Calculated properties

interstitial Ru in amorphous TaB2, optimized from starting points in the largest free-volume pockets, avg. over sites by PBEsol on r2SCAN geometries (remark: the same calculation in r2SCAN missed its lab check; a learned potential made the glass; single hops understate the barrier to diffusion) => min Em (single hop) 1.95 eV, transition-state solution energy for the easiest hop, relative to bulk ruthenium 1.92 eV
180° domain boundary on (21-30) in wurtzite ZnS, an IDB* broken by a kink at every 2.5 cells, which steps forward by shifting these kinks along, with both directions across the polar axis strained by -2% by r2SCAN+rVV10 (remark: not checked against measurements; small changes of the gap are unreliable) => calculated bandgap energy (of a single domain, on the supercell's k-mesh) 2.77 eV, calculated bandgap energy (with the walls, on the supercell's k-mesh) 2.82 eV, valence band edge relative to the single-domain value 0.00 eV, conduction band minimum relative to that of a single domain 0.05 eV
the gas-phase dissociation CoCp(CO)(NH3)⁺ → CoCp(CO) + NH3⁺ by ωB97M-V//ωB97X-D3(BJ) (remark: not checked against measurements) => dissociation energy D_0 4.87 eV
Mg-doped rutile TiO2 with 2 Mg replacing Ti and 2 O vacancies per 8 formula units, lowest-energy config. found, stress = 0, SG P1, ideal rutile axes, a ≤ b by PBEsol on r2SCAN+rVV10 geometries (remark: this method missed its lab check; the rutile cell is probably only metastable) => ε∞,aa 5.04, ε∞ along b 5.17, electronic (ion-clamped) permittivity along c 5.27
diamond cubic elemental silicon [#227], Hf interstitial (Hf_i), q = +1, S = 3/2, approximately Td symmetry by PBEsol on HSE06 geometries => summed spin population Σρ(Hf) 0.50 electrons, summed spin population Σρ(Si) 2.50 electrons
the reaction Rh(acac)(cod)* → Rh(acac)* + cod* on Rh(111) precovered with 2.5 CH3 per nm², 1.57 nm² cell, acac: acetylacetonate, cod: 1,5-cyclooctadiene by harmonic transition-state theory on r2SCAN+rVV10//rev-vdW-DF2 (remark: the same calculation in rev-vdW-DF2 missed its lab check on clean surfaces' barriers; the layer rearranges into a higher form than its reference, and a lower one may exist; the search may have missed a lower arrangement of the layer; DFT didn't follow the whole path; the slab's lower magnetic state isn't used; may be too fast, as any rise to the separated fragments isn't counted) => log10(kf/s⁻¹) at 200 °C -3.4, log10(kf/s⁻¹) at 300 °C -0.3, log10(kf/s⁻¹) at 400 °C 1.9
elementary step BH2N(CH3)2* + * → N(CH3)2* + BH2* on Mo(110) by r2SCAN+rVV10//rev-vdW-DF2 (remark: the same calculation in rev-vdW-DF2 missed its lab check) => activation energy (Ea) relative to the adsorbed reactant state 1.26 eV, transition-state energy referenced to the vapor-phase reactant -1.51 eV
pair of neutral Rb and Xe atoms in vacuum, most stable electronic state found by scalar-relativistic r2SCAN => ΔE from the lowest to the next-lowest electronic configuration found at R = 0.35 Å 0.19 eV, ΔE from the lowest to the next-lowest electronic configuration found at R = 0.4 Å 0.15 eV, ΔE from the lowest to the next-lowest electronic configuration found at R = 0.45 Å 0.01 eV, ΔE from the lowest to the next-lowest electronic configuration found at R = 0.5 Å 0.21 eV, ΔE from the lowest to the next-lowest electronic configuration found at R = 0.6 Å 0.21 eV, ΔE from the lowest to the next-lowest electronic configuration found at R = 1 Å 0.58 eV